| compound | system | functional | remark | result |
|---|---|---|---|---|
| fcc-Cu(111) + 1 N adatom/cell | slab supercell with a 89 Å² surface area per side | PBEsol + Boltzmann transport | the same calculation in r2SCAN missed its lab check | 1 - p (0 for a specular surface) 0.550; Δρ·d per surface, thick-film limit 6.35 μΩ cm nm; effective diffuse-scattering area per defect 30.9 Å²; Δ(ρt) relative to the clean surface, per defect per nm² 3.57 μΩ cm nm |
| gas-phase reaction NiBr2 + H2 → NiHBr + HBr | - | ωB97M(2)//PBE0-D3(BJ) | not checked against measurements; the saddle lies below the separated products; oxidative addition wasn't searched | enthalpy of activation at 298 K (one step, relative to separated reactants) 126.1 kJ mol⁻¹ |